Simulation summary

| formula | system | functional | remark | result |
|---|---|---|---|---|
| Sr-Zr co-doped wurtzite AlN with 8.33% Sr and 8.33% Zr on the cation sites | fully relaxed, single Al40Sr4Zr4N48 SQS, single domain | r2SCAN meta-GGA | the same calculation in r2SCAN+rVV10 missed its lab check | d33 7.1 pm/V; d31 -3.0 pm/V; d15 -4.0 pm/V; film piezoelectric modulus d33,f under substrate clamping, along c 4.83 pm/V |
| wz-GaN with a cation-site Sb concentration of 4.17% | fully relaxed, single Ga46Sb2N48 SQS, single domain | HSE06 hybrid DFT | the same calculation in r2SCAN+rVV10 missed its lab check; functionals disagree widely | d33 1.5 pm/V; film piezoelectric modulus d33,f under substrate clamping, along c 0.93 pm/V |
| polar orthorhombic HfO2 (space group Pca2_1) with 3.12% of the cations replaced by Gd and 3.12% by Ta | fully relaxed (zero stress), one Hf30GdTaO64 SQS realization, single ferroelectric domain, Voigt axes 1 ∥ long lattice vector and 3 ∥ P counted from fluorite | r2SCAN meta-GGA | not checked against measurements | d33 -1.7 pm/V; d31 -4.1 pm/V; d32 -1.7 pm/V; d15 -3.3 pm/V; d24 6.9 pm/V; film piezoelectric modulus d33,f under substrate clamping, along c -3.33 pm/V |
| Si-doped polar orthorhombic (Pca2_1) HfO2 with Si on 3.12% of the cation sites and uncompensated vacancies on 3.12% of the O sites | fully relaxed (zero stress), one Hf31SiO62 SQS realization, single ferroelectric domain, Voigt axes 1 ∥ long lattice vector and 3 ∥ P counted from fluorite | DFT-LDA | not checked against measurements | d33 -3.7 pm/V; d31 -1.1 pm/V; d32 -1.4 pm/V; d15 -1.3 pm/V; d24 8.4 pm/V; film piezoelectric modulus d33,f under substrate clamping, along c -4.59 pm/V |
| polar orthorhombic (Pca21) ZrO2 with La on 6.25% of the cation sites and F on 3.12% of the anion sites | stress-free, one quasi-random Zr30La2O62F2 cell, single domain, axis 1 the long one and 3 along the polarization as counted from fluorite | DFT (PBEsol) | not checked against measurements | d33 -2.8 pm/V; d31 -3.0 pm/V; d32 -2.2 pm/V; d15 -3.5 pm/V; d24 11.1 pm/V; film piezoelectric modulus d33,f under substrate clamping, along c -4.50 pm/V |
| wz-ZnO with a cation-site Sr concentration of 16.7% | fully relaxed, single Zn40Sr8O48 SQS, single domain | DFT (PBEsol) | the same calculation in r2SCAN+rVV10 missed its lab check | d33 18.7 pm/V; d31 -8.9 pm/V; d15 -15.5 pm/V; film piezoelectric modulus d33,f under substrate clamping, along c 8.13 pm/V |
| gadolinium-doped HfO2 in the polar Pca2_1 phase, Gd on 12.5% of cation sites with compensating V_O on 3.12% of O sites | fully relaxed (zero stress), one Hf28Gd4O62 SQS realization, single ferroelectric domain, Voigt axes 1 ∥ long lattice vector and 3 ∥ P counted from fluorite | DFT (PBEsol) | not checked against measurements | d33 -1.2 pm/V; d31 2.8 pm/V; d32 -3.4 pm/V; d15 5.5 pm/V; d24 9.4 pm/V; film piezoelectric modulus d33,f under substrate clamping, along c -1.59 pm/V |
| cerium-doped HfO2 in the polar Pca2_1 phase, Ce on 25% of cation sites | fully relaxed (zero stress), one Hf24Ce8O64 SQS realization, single ferroelectric domain, Voigt axes 1 ∥ long lattice vector and 3 ∥ P counted from fluorite | DFT (PBEsol) | not checked against measurements | d33 -2.2 pm/V; d31 -0.5 pm/V; d32 -1.4 pm/V; d15 -0.6 pm/V; d24 9.5 pm/V; film piezoelectric modulus d33,f under substrate clamping, along c -2.90 pm/V |
| wz-AlN with a cation-site Sc concentration of 50% | fully relaxed, single Al24Sc24N48 SQS, single domain | r2SCAN meta-GGA | - | d33 94.8 pm/V; d31 -31.5 pm/V; d15 -1.1 pm/V; film piezoelectric modulus d33,f under substrate clamping, along c 27.71 pm/V |
| polar orthorhombic ZrO2 (space group Pca2_1) with 3.12% of the cations replaced by Nb and 1.56% of the anions replaced by N | fully relaxed (zero stress), one Zr31NbO63N SQS realization, single ferroelectric domain, Voigt axes 1 ∥ long lattice vector and 3 ∥ P counted from fluorite | DFT-LDA | not checked against measurements | d33 -3.2 pm/V; d31 -1.1 pm/V; d32 -3.0 pm/V; d15 -2.4 pm/V; d24 9.4 pm/V; film piezoelectric modulus d33,f under substrate clamping, along c -4.59 pm/V |
| Zn-Si co-doped wurtzite GaN with 8.33% Zn and 8.33% Si on the cation sites | fully relaxed, single Ga40Zn4Si4N48 SQS, single domain | HSE06 hybrid DFT | the same calculation in r2SCAN+rVV10 missed its lab check | d33 2.5 pm/V; d31 -1.3 pm/V; d15 -2.9 pm/V; film piezoelectric modulus d33,f under substrate clamping, along c 1.81 pm/V |
| polar orthorhombic (Pca21) HfO2 with Al on 6.25% of the cation sites, Si on 3.12% of the cation sites and compensating vacancies on 1.56% of the O sites | stress-free, one quasi-random Hf29Al2SiO63 cell, single domain, axis 1 the long one and 3 along the polarization as counted from fluorite | HSE06 hybrid DFT | not checked against measurements; the polar phase is strongly distorted; uncertain, as one strain is very soft | d33 -3.0 pm/V; d31 -6.4 pm/V; d32 -0.4 pm/V; d15 -36.4 pm/V; d24 9.1 pm/V |
| Mg-Hf co-doped wurtzite Al0.75Sc0.25N with 8.33% Mg and 8.33% Hf on the cation sites | fully relaxed, single Al28Sc12Hf4Mg4N48 SQS, single domain | r2SCAN+rVV10 | this method missed its lab check | d33 29.3 pm/V; d31 -10.5 pm/V; d15 -2.5 pm/V; film piezoelectric modulus d33,f under substrate clamping, along c 14.41 pm/V |
| polar orthorhombic (Pca21) Hf0.5Zr0.5O2 with Ce on 6.25% of the cation sites | stress-free, one quasi-random Hf15Zr15Ce2O64 cell, single domain, axis 1 the long one and 3 along the polarization as counted from fluorite | r2SCAN meta-GGA | not checked against measurements | d33 -2.0 pm/V; d31 -3.6 pm/V; d32 -2.3 pm/V; d15 -3.2 pm/V; d24 7.7 pm/V; film piezoelectric modulus d33,f under substrate clamping, along c -3.78 pm/V |
| polar orthorhombic HfO2 (space group Pca2_1) with 3.12% of the cations replaced by V and 1.56% of the anions replaced by N | fully relaxed (zero stress), one Hf31VO63N SQS realization, single ferroelectric domain, Voigt axes 1 ∥ long lattice vector and 3 ∥ P counted from fluorite | r2SCAN+rVV10 | not checked against measurements | d33 -2.3 pm/V; d31 -5.2 pm/V; d32 -2.3 pm/V; d15 -5.0 pm/V; d24 6.0 pm/V; film piezoelectric modulus d33,f under substrate clamping, along c -4.28 pm/V |
| wurtzite ZnO with Na on 8.33% of the cation sites and Ga on 8.33% of the cation sites | stress-free, one quasi-random Zn40Na4Ga4O48 cell, single domain | HSE06 hybrid DFT | the same calculation in r2SCAN+rVV10 missed its lab check | d33 11.2 pm/V; d31 -5.1 pm/V; d15 -9.9 pm/V; film piezoelectric modulus d33,f under substrate clamping, along c 6.10 pm/V |
| Be-Ti co-doped wurtzite GaN with 4.17% Be and 4.17% Ti on the cation sites | fully relaxed, single Ga44Be2Ti2N48 SQS, single domain | DFT-LDA | the same calculation in r2SCAN+rVV10 missed its lab check | d33 2.8 pm/V; d31 -1.4 pm/V; d15 -3.0 pm/V; film piezoelectric modulus d33,f under substrate clamping, along c 2.05 pm/V |
| oxygen-deficient ferroelectric o-phase Hf0.75Zr0.25O2 (Pca2_1), uncompensated, O-site vacancy fraction 4.69% | fully relaxed (zero stress), one Hf24Zr8O61 SQS realization, single ferroelectric domain, Voigt axes 1 ∥ long lattice vector and 3 ∥ P counted from fluorite | DFT (PBEsol) | not checked against measurements | d33 -3.6 pm/V; d31 -1.4 pm/V; d32 -2.0 pm/V; d15 -2.0 pm/V; d24 8.0 pm/V; film piezoelectric modulus d33,f under substrate clamping, along c -4.80 pm/V |
| tellurium-doped Hf0.5Zr0.5O2 in the polar Pca2_1 phase, Te on 3.12% of cation sites | fully relaxed (zero stress), one Zr16Hf15TeO64 SQS realization, single ferroelectric domain, Voigt axes 1 ∥ long lattice vector and 3 ∥ P counted from fluorite | HSE06 hybrid DFT | not checked against measurements | d33 -1.3 pm/V; d31 -4.3 pm/V; d32 -1.7 pm/V; d15 -3.7 pm/V; d24 6.2 pm/V; film piezoelectric modulus d33,f under substrate clamping, along c -2.98 pm/V |
| wz-GaN with a cation-site Yb concentration of 8.33% | fully relaxed, single Ga44Yb4N48 SQS, single domain | DFT (PBEsol) | the same calculation in r2SCAN+rVV10 missed its lab check | d33 4.7 pm/V; d31 -2.2 pm/V; d15 -3.5 pm/V; film piezoelectric modulus d33,f under substrate clamping, along c 3.22 pm/V |
| Zn-Ta co-doped wurtzite AlN with 33.3% Zn and 16.7% Ta on the cation sites | fully relaxed, single Al24Zn16Ta8N48 SQS, single domain | r2SCAN+rVV10 | this method missed its lab check; linear only in small strains | d33 16.5 pm/V; d31 -3.3 pm/V; d15 -2.4 pm/V; film piezoelectric modulus d33,f under substrate clamping, along c 13.21 pm/V |
| orthorhombic Pca2_1 HfO2 with Al and Sc on 6.25% and 6.25% of the cation sites and compensating V_O on 3.12% of the O sites | fully relaxed (zero stress), one Hf28Al2Sc2O62 SQS realization, single ferroelectric domain, Voigt axes 1 ∥ long lattice vector and 3 ∥ P counted from fluorite | r2SCAN meta-GGA | not checked against measurements; uncertain, as one strain is very soft; functionals disagree widely | d33 7.9 pm/V |
| polar orthorhombic (Pca21) Hf0.5Zr0.5O2 with Nb on 12.5% of the cation sites and N on 6.25% of the anion sites | stress-free, one quasi-random Hf14Zr14Nb4O60N4 cell, single domain, axis 1 the long one and 3 along the polarization as counted from fluorite | r2SCAN meta-GGA | not checked against measurements | d33 -0.9 pm/V; d31 -5.6 pm/V; d32 -2.6 pm/V; d15 -5.2 pm/V; d24 8.8 pm/V; film piezoelectric modulus d33,f under substrate clamping, along c -3.20 pm/V |
| Mg-Mo co-doped wurtzite AlN with 37.5% Mg and 12.5% Mo on the cation sites | fully relaxed, single Al24Mg18Mo6N48 SQS, single domain | HSE06 hybrid DFT | the same calculation in r2SCAN+rVV10 missed its lab check; an electronic state is unsure | d33 23.7 pm/V; d31 -6.8 pm/V; d15 -2.9 pm/V; film piezoelectric modulus d33,f under substrate clamping, along c 15.53 pm/V |